- gaseous AlMe(nBu), name: butyl(methyl)aluminium: ωB97X-D3(BJ) Hirshfeld charge on the Al atom 0.32 e, Hirshfeld charge on the methyl ligand -0.20 e, Hirshfeld charge on the butyl ligand -0.12 e, Hirshfeld spin population on the Al atom 0.77, Hirshfeld spin population on the methyl ligand 0.10, Hirshfeld spin population on the butyl ligand 0.13
- H-passivated Si$_{0.5}$Ge$_{0.5}$(100)-2×1 (one H on every dimer atom) after an uptake of 1.6 HCl/nm², recoil ejection of Cl from the surface, one trajectory with 4.934 eV imparted along the outward normal to the topmost atom, Cl, held to the surface by 1 Cl-Si bond, 1.22 nm² surface cell at 0 K: r2SCAN molecular dynamics gain in potential energy (at 10.24 fs) 0.88 eV, gain in potential energy (at 22.65 fs) 2.02 eV, gain in potential energy (at 38.05 fs) 3.02 eV, gain in potential energy (at 55.65 fs) 3.74 eV, gain in potential energy (at 77.65 fs) 3.88 eV
- orthorhombic antipolar HfO$_{2}$ (space group No. 61, Pbca) containing aluminum on 12.5% and tantalum on 12.5% of its cation sites, cell and ions relaxed to zero stress, single Hf$_{24}$Al$_{4}$Ta$_{4}$O$_{64}$ SQS cell: r2SCAN+rVV10 (remark: not checked against measurements) theoretical band gap (counting any defect levels) 3.95 eV
- alpha-quartz SiO$_{2}$ (P3$_{2}$21), vacancy on the Si sublattice neighboring a vacancy on the O sublattice (V$_{\mathrm{Si}}$–V$_{\mathrm{O}}$), charge 0, atom: O with 2 Si at 1.59 Å, 2.5 Å from the defect: PBEsol ΔSCF on r2SCAN geometries (remark: such values missed their lab check; the pair came apart as it relaxed) core-level O 1s binding-energy shift (relative to the perfect crystal) -0.20 eV